Computed values

InGaZnO₄ (amorphous, low density, 4.75 g/cm³), O atom (bonded to 2 In and 1 Ga; 3.45 Å from the defect) at an O vacancy (charge 0; the missing O was bonded to 3 In and 1 Ga; nearest metals In at 2.0 Å, Ga at 2.0 Å, In at 2.2 Å, In at 2.5 Å and Zn at 3.5 Å) by LAK on r²SCAN geometries (remark: such values missed their lab check; a learned potential made the glass) → ¹⁷O quadrupolar coupling constant C_Q 3.74 MHz